First-principles data

formula	symmetry	method	result
W3Co3Ge2Si	P-62m	PET-OMat-S (machine-learned potential)	lowest ω_opt(Γ) (< 0 if imaginary) 82.06 cm^-1
MgPbS2	P4/mmm	PBEsol	polycrystalline shear modulus in the Voigt-Reuss-Hill approximation 37.39 GPa; VRH Young's modulus 94.10 GPa; elastic stiffness coefficient c11 113.4 GPa; elastic stiffness coefficient c12 60.65 GPa; elastic stiffness coefficient c13 21.28 GPa; elastic stiffness coefficient c33 150.8 GPa